First-principles data

* Cd4Te3Se (Pmm2, No. 25), temperature: 300: Boltzmann equation in the hybrid HSE06 average lattice thermal conductivity at 300 K from the Boltzmann transport equation (HSE06) 5.04 W m⁻¹ K⁻¹, lattice contribution to the thermal conductivity at 300 K, minimized over direction (Boltzmann equation, HSE06 hybrid functional) 4.91 W m⁻¹ K⁻¹, κL,max/κL,min at 300 K (HSE06, BTE) 1.05, HSE06-BTE average phonon linewidth normalized by frequency at 300 K 2.39 %, off-diagonal fraction κOD/κL at 300 K from phonon Boltzmann transport at the HSE06 level 1.80 %
* Sc2TiO5 (Cmc21, No. 36), temperature: 300: Boltzmann equation in the hybrid HSE06 average lattice thermal conductivity at 300 K from the Boltzmann transport equation (HSE06) 9.12 W m⁻¹ K⁻¹, lattice contribution to the thermal conductivity at 300 K, minimized over direction (Boltzmann equation, HSE06 hybrid functional) 8.00 W m⁻¹ K⁻¹, κL,max/κL,min at 300 K (HSE06, BTE) 1.23, HSE06-BTE average phonon linewidth normalized by frequency at 300 K 2.23 %, off-diagonal fraction κOD/κL at 300 K from phonon Boltzmann transport at the HSE06 level 6.99 %
* Li4OsH6 (R-3c, No. 167), temperature: 300: Boltzmann equation in the hybrid HSE06 average lattice thermal conductivity at 300 K from the Boltzmann transport equation (HSE06) 4.30 W m⁻¹ K⁻¹, lattice contribution to the thermal conductivity at 300 K, minimized over direction (Boltzmann equation, HSE06 hybrid functional) 3.78 W m⁻¹ K⁻¹, κL,max/κL,min at 300 K (HSE06, BTE) 1.41, HSE06-BTE average phonon linewidth normalized by frequency at 300 K 6.00 %, off-diagonal fraction κOD/κL at 300 K from phonon Boltzmann transport at the HSE06 level 9.27 %
* dolomite calcium magnesium carbonate (R-3, No. 148), temperature: 300: Boltzmann equation in the hybrid HSE06 average lattice thermal conductivity at 300 K from the Boltzmann transport equation (HSE06) 6.96 W m⁻¹ K⁻¹, lattice contribution to the thermal conductivity at 300 K, minimized over direction (Boltzmann equation, HSE06 hybrid functional) 6.15 W m⁻¹ K⁻¹, κL,max/κL,min at 300 K (HSE06, BTE) 1.20, HSE06-BTE average phonon linewidth normalized by frequency at 300 K 1.59 %, off-diagonal fraction κOD/κL at 300 K from phonon Boltzmann transport at the HSE06 level 4.96 %; vs lab value: thermal conductivity 5.51 W/(m K) (dolomite, average over directions)